Formula  System  Functional  Remark  Solute binding energy relative to a substitutional site in bulk Al3Sc, negative if bound [eV]
Ru on a grain-boundary Al site in L12 Al3Sc (Σ11 symmetric tilt, plane (113), axis [1-10])  solute swapped for an Al atom 2.5 Å from the plane of the boundary, one per 1.11 nm² of boundary area  r2SCAN  not checked against measurements  0.33